First-principles data

[optPBE-vdW] Hf2V2CN3 (Cmmm, No. 65): formation energy = -1.3 eV per atom